{"formula": "(010) LaBiTe₅ surface", "sg": "Cmcm, #63", "xc": "r2SCAN+D4", "surface energy [J/m2]": 0.18}
{"formula": "Li7I8", "sg": "C2", "xc": "r2SCAN+D4", "V/N [A^3/atom]": 33.4}
{"formula": "β-cadmium tellurite", "lab value": "CdTeO3 (amorphous): formation enthalpy -618 kJ/mol, or -1.28 eV/atom", "xc": "DFT-r2SCAN", "heat of formation [eV per atom]": -1.24}
{"formula": "(100) TaNiAl surface", "sg": "F4̄3m, #216", "case": "treated as non-magnetic", "xc": "DFT-r2SCAN", "remark": "may be polar", "surface energy [J/m2]": 2.57}